## ThNi, (100)-oriented film, about 14 Å thick
LDA results
calculated band gap: 0.00 eV

## Mo2S3Se (space group Pmn21), neutral Mo vacancy (next to 3 S and 3 Se), 24-atom cell, from the pure elements
PBE+D3(BJ) results
formation energy: 5.83 eV

## PbBi4Te7 (space group P-3m1), neutral Pb interstitial (Pb_{i}), 36-atom cell, from the pure elements
revPBE+D3(BJ) results
remark: doubtful: it includes the strain energy of another functional's geometry
formation energy: 1.11 eV

## Al2CS (space group P3m1)
r2SCAN+D3(BJ) results
electron effective mass: 0.39 electron masses

## TiPtSe4 (space group P-3m1), substitutional Sb on the Pt site (Sb_{Pt}), 1 in 6
PBE+D3(BJ) results
remark: doubtful: the average over energy may be far from the value at the Fermi level itself, and can even change the other way
density of states within about 0.4 eV of the Fermi level: 0.328 states/eV per atom

## AlB3N3P (space group Cm), (010) surface, 4.2 Å film
vdW-DF-C09 results
calculated band gap: 0.62 eV

## austenite (Fe), (001) surface plane, 5.2 Å film
PW91 results
remark: not the ground state
density of states within about 0.2 eV of the Fermi level: 0.985 states/eV per atom
spin polarisation near the Fermi level: -49.15 %
largest spin moment on one atom: 2.716 μB

## ordered W0.6Mo0.4, (100)-oriented film, about 13 Å thick ({211} on the underlying cubic axes)
PBE results
work function: 4.34 eV

## RbNaF2 (space group P4/mmm)
SevenNet-l3i5 (machine-learned potential) results
volume: 19.5 Å³ per atom

## hexagonal Gd2O3 (0001) surface (space group P-3m1), 17.5 Å film
PBEsol results
surface energy: 0.86 J/m²

## GaBNSb (space group Pmn21)
MACE-MPA-0 (machine-learned potential) results
formation energy: 0.06 eV per atom

## TaMoS4 (space group Pm), nanosheet, 1 layer
LDA results
remark: doubtful: it includes the strain energy of another functional's geometry
formation energy: -1.11 eV per atom

## NbO2, neutral O-site vacancy (V_{O}) in a sheet, under +1% of biaxial strain in its plane, 36-atom cell
PBEsol results
remark: doubtful
density of states within about 0.4 eV of the Fermi level: 0.363 states/eV per atom

## In2Al2GaAs5 (space group C2)
PET-MAD-S 1.6 (machine-learned potential) results
bulk modulus: 63 GPa

## ordered Zr0.5Ti0.5Si (010) surface (space group P21/m), 7.4 Å film
PBE results
work function: 3.70 eV

## Cu2Sb-type MnAlGe (space group P4/nmm), (100) surface, 9.7 Å film
PBE results
mean distance to the nearest neighbour: 2.509 Å
distance between the film's outermost nuclei: 8.121 Å
shortest distance between two atoms: 2.469 Å

## InAlO3 (11-20) surface (space group R3m), 4.9 Å film
PBEsol results
ionization energy: 6.13 eV

## Cu4Ag2GaSn (space group Amm2)
PET-OMat-S (machine-learned potential) results
bulk modulus: 97 GPa

## Ga2SeS (space group P63mc), sheet, 4 layers
r2SCAN+D3(BJ) results
remark: doubtful
electron affinity: 3.59 eV

## ZrMoP2 (space group Imm2), (010) surface, 5.1 Å film
PBEsol results
density of states within about 0.2 eV of the Fermi level: 0.742 states/eV per atom

## TaMoS3Te (space group P3m1), substitutional Bi on the Ta site (Bi_{Ta}), 1 in 4
PBE+D3(BJ) results
lattice constant a: 3.391 Å
lattice constant c: 12.30 Å
mean distance from the doped site to its 6 nearest neighbours: 2.694 Å
change in volume per atom: 4.716 %

## In5GaTe4Se2, nanosheet
PBEsol results
formation energy: -0.34 eV per atom

## ZrNF (space group F-43m), (110) surface, 5.5 Å film
PBEsol results
mean distance to the nearest neighbour: 2.167 Å
distance between the film's outermost nuclei: 4.751 Å
shortest distance between two atoms: 2.114 Å

## full-Heusler Co2ZrGa (space group Fm-3m), substitutional Pb on the Ga site (Pb_{Ga}), 1 in 8
r2SCAN results
lattice constant a: 6.070 Å
mean distance from the doped site to its 8 nearest neighbours: 2.701 Å
change in volume per atom: 2.241 %